DFT results

- monoclinic PNH3Cl3 (space group No. 8): r2SCAN+D4 ΔE_f -0.63 eV/atom
- monoclinic CsPb (space group No. 15): r²SCAN ΔE_f -0.40 eV/atom
- monoclinic GeIBr2 (space group No. 12): rev-vdW-DF2 ΔE_f -0.43 eV/atom
- Sc2Ir5GaB2 (space group P4/mbm): the RPA on formation and cohesion (on PBEsol's orbitals) compound formation energy from RPA total energies -0.87 eV/atom
- CoSi2O5 (space group Pc): r2SCAN+U theoretical band gap 3.96 eV
- monoclinic Li2NiFeO4 (space group No. 10): HSE06 site magnetic moment (max.) 4.00 μB, magnetisation μ_0M 0.00 T, energy by which FM order is favored over the best competing order -1 meV per magnetic atom
- orthorhombic Ti3Pt5 (space group No. 72): PBE ρ 14.83 g cm⁻³, energy above the convex hull of competing phases -33 meV per atom, cohesion energy 6.39 eV/atom, DOS at E_F 0.62 per eV per atom
- LiNbWO6 (space group P-421m): PBE ρ 6.01 g cm⁻³, energy above the convex hull of competing phases 19 meV per atom, cohesion energy 6.35 eV/atom